Computed values

Compound & Space group & Case & Functional & Remark & Result \\
\hline
magnesium alanate & - & neutral missing Al atom in a sheet, supercell of 44 atoms & PBEsol & doubtful & E$_{vac}$ − E$_{CBM}$ 4.2 eV \\
rhombohedral lithium hydride & R-3m, #166 & substitutional Mg on the Li site, -2.4% (111) epitaxial strain, dopant fraction 1/27 & PBEsol & doubtful & length of lattice vector c 7.005 angstrom \\
trigonal SnSi$_{2}$Ge$_{3}$ & P3m1, #156 & (11-20) surface plane, 8.1 Å film with H-terminated surfaces & PET-OMat-S (machine-learned potential) & - & excess energy per unit surface area vs. the bulk and free H$_{2}$ molecules 0.123 J m⁻² \\
Pb2TiNbO6 & P4/mmm & N substituting for O (next to 1 Nb and 1 Ti), 1 in 18 & SevenNet-0 (machine-learned potential) & - & ΔE$_{sub}$ 2.3 eV \\
orthorhombic ScInO$_{3}$ & Pna2$_{1}$, #33 & - & PBEsol & doubtful: it includes the strain energy of another functional's geometry & enthalpy of formation -2.6 eV/atom \\
monoclinic Bi$_{2}$InSbS$_{2}$Te$_{4}$ & Pm, #6 & - & PBE+D3(BJ) & - & enthalpy of formation -0.3 eV/atom \\
tetragonal Zr$_{2}$MoWTe$_{16}$ & I422, #97 & - & SevenNet-l3i5 (machine-learned potential) & - & bulk modulus B$_{0}$ 20 GPa \\
orthorhombic TiNbAl$_{6}$ & Cmmm, #65 & neutral missing Nb atom, 32-atom cell, chemical potentials of the pure elements & PET-OMAD-S (machine-learned potential) & - & energy of formation 2.5 eV \\
tin dioxide & - & (001) thin film, ≈8 Å thick, Sn → Hf substitution at the outermost Sn sites & RPBE & - & E$_{vac}$ − E$_{CBM}$ 3.7 eV \\
trigonal FeGa$_{2}$F$_{9}$ & P-3m1, #164 & - & LDA+U & - & magnetization M 0.4 μ_B/atom \\
monoclinic Ta$_{2}$WS$_{6}$ & Cm, #8 & 2D form, 1 monolayer & PBE+D3(BJ) & - & average nearest-neighbor distance ⟨d$_{NN}$⟩ 2.433 angstrom; z$_{max}$ − z$_{min}$ of the atomic positions 3.126 angstrom; a-axis lattice constant 5.659 angstrom \\
monoclinic In$_{4}$AlP$_{3}$Sb$_{2}$ & Cm, #8 & (010) surface plane, d$_{slab}$ = 8.5 Å & r2SCAN+D3(BJ)-ATM & doubtful: it includes the strain energy of another functional's geometry & surface energy γ 0.7 J m⁻² \\